r2SCAN+rVV10 predicts that the reaction HfCp(NMe2)3 → C11H22HfN3* + H* (by C-H scission; HfCp(NMe2)3 = (cyclopentadienyl)tris(dimethylamido)hafnium) at a full inhibitor layer of benzotriazole (bound by benzotriazole → C6H5N3*; 1.9 per nm²), less one molecule per cell, on bare Ru(0001) (1.57 nm² cell) (remark: not checked against measurements; a spectator ligand has slipped on or left its metal) has a transition-state energy (relative to the separated reactants) of -1.26 eV, an activation barrier (from the adsorbed state) of 0.47 eV and a shift of the transition-state energy by the inhibitor (inhibited less uninhibited surface, each at its best site) of 1.80 eV.

r2SCAN+rVV10 predicts that the reaction [C2H3O2]* + MoF6 → F* + [C2H3O2]MoF5* at a full inhibitor layer of acetic acid (bound by AcOH + OH* → C2H3O2* + H2O; 5.4 per nm²) on a-Al2O3 (7.2 OH/nm²) (lateral cell area: 1.11 nm²) (remark: not checked against measurements; from a constrained structure, not a true saddle; one patch of a glass that a learned potential made; the constraint may raise the top; the reference layer relaxed to a lower form; the slab has a lower form) has a transition-state energy (relative to the separated reactants) of 1.74 eV and an activation barrier (from the adsorbed state) of 2.44 eV.

HSE06-D3(BJ)//r2SCAN+rVV10 gives the reaction O-H* + Ru(tmm)(CO)3 → O-Ru(CO)3(tmm·H)* (Ru(tmm)(CO)3 = tricarbonyl(trimethylenemethane)ruthenium) at a full inhibitor layer of pyridine (bound by pyridine + H* → C5H6N*; 1.4 per nm²), less one molecule per cell, on a-TiO2 (4.1 OH/nm²) (lateral cell area: 1.46 nm²) (remark: not checked against measurements; one patch of a glass that a learned potential made) a transition-state energy (relative to the separated reactants) of 0.21 eV, an activation barrier (from the adsorbed state) of 0.99 eV, a shift of the transition-state energy by the inhibitor (inhibited less uninhibited surface, each at its best site) of -0.01 eV and a reaction energy (from the separated reactants to the adsorbed products) of -0.96 eV.

r2SCAN on r2SCAN+rVV10 geometries predicts that the reaction Ga-O + H2 → Ga-H + H-O of one molecule with one Ga-O bond in amorphous InGaZnO4 (lowest found in a search over such bonds) (remark: barely checked against measurements; a learned potential made the glass; probably about 0.2 eV too low, to judge by coupled cluster on molecules; the search is unsure in glasses with a metal; reducing the cations instead may be far more favourable; the attacked bond doesn't fully break) has a transition-state energy (relative to the free gas and the empty glass) of 1.11 eV.